[DFT (LDA)] CuRh₂Zr [P4/mmm]: mean density of states in a window of roughly ±0.4 eV centred on EF = 0.831 states/eV per atom
[DFT-PBEsol] CrHf₄N₃ [P6₃/mmc], Ti substitutional on Hf (Ti_Hf) (3-fold site), 4.17% Ti substitution: mean density of states in a window of roughly ±0.4 eV centred on EF = 0.464 states/eV per atom, DOS spin polarization near EF = 3.32 %, total magnetic moment per cell = 7.578 μ_B, max. atomic spin moment ms = 2.475 μ_B
[BEEF-vdW] Pd₃Se₄ [I4₁/amd], Te substitutional on Se (Te_Se), sublattice concentration 1/16: mean density of states in a window of roughly ±0.4 eV centred on EF = 0.568 states/eV per atom
[SOGGA] Mn₃SiTi₂ [P6₃/mmc]: mean density of states in a window of roughly ±0.4 eV centred on EF = 1.159 states/eV per atom
[TM] Ti2Mo8Ge3Si3 [P1]: mean density of states in a window of roughly ±0.4 eV centred on EF = 0.588 states/eV per atom
[DFT-HSE06] YbOs2 [P63/mmc], neutral Os vacancy (6-fold site), 36-atom cell: mean density of states in a window of roughly ±0.4 eV centred on EF = 0.949 states/eV per atom
[HISS] Mo₃Se₇TeTi [P1], neutral Mo on the Se site (Mo_Se) (site 2 of 7), 24-atom supercell (remark: doubtful: the average over energy may be far from the value at the Fermi level itself, and can even change the other way): mean density of states in a window of roughly ±0.4 eV centred on EF = 0.113 states/eV per atom
[r2SCAN+D3(BJ)] RhS₂Sb₃Se₆ [C2/m]: mean density of states in a window of roughly ±0.4 eV centred on EF = 0.376 states/eV per atom, RhSb₃S₈–RhSb₃Se₈ mixing energy (R-3m endmembers as reference) = 3.102 meV/atom
[DFT-HSE06] Ag₆As₂Sr [P4/mmm], Zn substitutional on Ag (Zn_Ag) (site 1 of 3), sublattice concentration 1/24: mean density of states in a window of roughly ±0.4 eV centred on EF = 0.258 states/eV per atom
[DFT-PBEsol] Mo₆NbV [Amm2], Hf substitutional on Nb (Hf_Nb), sublattice concentration 1/4: mean density of states in a window of roughly ±0.4 eV centred on EF = 0.546 states/eV per atom
[optB88-vdW] InBi [P4/nmm], Hf substituting for In, 1 in 16: mean density of states in a window of roughly ±0.4 eV centred on EF = 0.333 states/eV per atom
[r2SCAN+SOC] ZrNi3Ge2Si2 [Pm], neutral Ge vacancy (6-fold site), 32-atom cell: mean density of states in a window of roughly ±0.4 eV centred on EF = 0.441 states/eV per atom
[DFT-r2SCAN] Al₈IrNi₂Rh₄Ru [Imm2]: mean density of states in a window of roughly ±0.4 eV centred on EF = 0.359 states/eV per atom, RuRh₂NiAl₄–IrRh₂NiAl₄ mixing energy (Amm2 endmembers as reference) = 2.372 meV/atom
[r2SCAN+SOC] Ti2NbSn [Ama2]: mean density of states in a window of roughly ±0.4 eV centred on EF = 1.288 states/eV per atom
[DFT-r2SCAN] RuIr3 [C2/m], Au substituting for Ir (site 3 of 3), 1 in 24: mean density of states in a window of roughly ±0.4 eV centred on EF = 0.885 states/eV per atom
[SG4] Ir₃RuSc₄ [I4/mmm], neutral vacancy on the Ru sublattice (V_Ru), 32-atom supercell: mean density of states in a window of roughly ±0.4 eV centred on EF = 0.348 states/eV per atom
[DFT-r2SCAN] AgAl₄Co₂ [R-3m], neutral Ag on the Co site (Ag_Co), 28-atom supercell: mean density of states in a window of roughly ±0.4 eV centred on EF = 0.435 states/eV per atom, DOS spin polarization near EF = -29.70 %, total magnetic moment per cell = 6.11 μ_B, max. atomic spin moment ms = 1.101 μ_B
[DFT-HSE06] AlAu₂Mn [P4/mmm], neutral Mn on the Al site (Mn_Al), 32-atom supercell (remark: not the ground state): mean density of states in a window of roughly ±0.4 eV centred on EF = 0.294 states/eV per atom, DOS spin polarization near EF = -19.87 %, total magnetic moment per cell = 40.05 μ_B, max. atomic spin moment ms = 4.460 μ_B
[DFT-r2SCAN] HfSZr [Imm2] (remark: doubtful: the average over energy may be far from the value at the Fermi level itself, and can even change the other way): mean density of states in a window of roughly ±0.4 eV centred on EF = 0.453 states/eV per atom
[r2SCAN+SOC] AgAuZr₆ [I4/mmm], neutral vacancy on the Au sublattice (V_Au), 32-atom supercell: mean density of states in a window of roughly ±0.4 eV centred on EF = 0.836 states/eV per atom
[DFT-HSE06] Co₂Y₂Zn [P4/mbm], Al substitutional on Zn (Al_Zn), sublattice concentration 1/6 (remark: doubtful: it relaxed to a cell whose proportions differ from the given one's by over 8%): mean density of states in a window of roughly ±0.4 eV centred on EF = 0.403 states/eV per atom, DOS spin polarization near EF = 4.98 %, total magnetic moment per cell = 9.783 μ_B, max. atomic spin moment ms = 1.733 μ_B
[DFT-PBEsol] A15 GeMo₃, Ni substitutional on Ge (Ni_Ge), 12.5% Ni substitution: mean density of states in a window of roughly ±0.4 eV centred on EF = 0.508 states/eV per atom
[DFT-HSE06] InTi₂W [P4/mmm], neutral W on the In site (W_In), 32-atom supercell: mean density of states in a window of roughly ±0.4 eV centred on EF = 0.481 states/eV per atom
[DFT (LDA)] KNa₂NiO₂ [I4/mmm]: mean density of states in a window of roughly ±0.4 eV centred on EF = 0.465 states/eV per atom, DOS spin polarization near EF = -91.20 %, max. atomic spin moment ms = 0.718 μ_B